First-principles data

Formula	Space group	System	Method	Remark	Result	expt.
TiMoSi4C6	Pmm2, No. 25	-	HSE	-	theoretical band gap 0.00 eV	-
SbInF6	R-3	-	r²SCAN	doubtful	direction-averaged hole mass mh (harmonic mean) 1.631 m_e	-
Lu4C2SbAs	P-6m2	-	GGA-PBEsol	-	E_form -0.78 eV per atom	-
rock salt silver bromide	-	-	r²SCAN	-	a 5.783 Å; ρ 6.448 g cm⁻³; average nearest-neighbor distance 2.892 Å; avg. distance from Ag to its 6 NNs 2.892 Å	a = 5.775 Å, density = 6.47 g/cm³ (single crystal, 293 K)
YVSe4	I41/a, No. 88	-	r²SCAN	without LO-TO splitting	highest phonon wavenumber at q = 0 (without LO–TO splitting) 349 cm^-1	-
K4Li4SeS3	I4mm	-	GGA-PBEsol	doubtful	direction-averaged hole mass mh (harmonic mean) 1.063 m_e	-
WP	P63/mmc	started as NiAs type	PET-OMAD-S (machine-learned potential)	-	relative energy vs. the Pnma polymorph 48.59 meV per atom	-
Sn7Si	I-42m, No. 121	-	PET-OMAD-S (machine-learned potential)	-	E_form 0.06 eV per atom	-
Pt2CoNi	C2/m, No. 12	-	SevenNet-l3i5 (machine-learned potential)	-	Voigt–Reuss–Hill shear modulus 73.62 GPa; VRH-averaged elastic modulus E 200.5 GPa; ν_VRH 0.362; longitudinal wave velocity of the polycrystalline aggregate 4.683 km s⁻¹; polycrystalline transverse sound velocity 2.178 km s⁻¹; Debye temperature derived from elastic moduli 306.0 K	-
K2Li2ZrSe4	C222, No. 21	-	PET-OMAD-S (machine-learned potential)	-	average volume per atom 27.8 Å^3/atom	-
MnP-type vanadium monosulfide	-	+1% (001) biaxial strain	r²SCAN	-	minimum optical phonon frequency ω_min at the Γ point (imaginary modes negative) 90.02 cm^-1	-
VIr2Rh	P4/mmm, No. 123	-	HSE	-	incompressibility 345 GPa	-
Ir3SnPb2	R32, No. 155	-	HSE	-	average volume per atom 20.2 Å^3/atom	-
CdCN2	R-3m	+4.5% shear strain between [0001] and [11-20]	HSE	-	theoretical band gap 3.54 eV	-
Ru3RhAl4	Cmmm, No. 65	-	HISS	-	density of states N(E) averaged over approximately EF ± 0.2 eV 0.253 states/eV per atom	-
BaAl	Pm-3m, No. 221	-	MS-PBEl	-	average volume per atom 36.3 Å^3/atom	-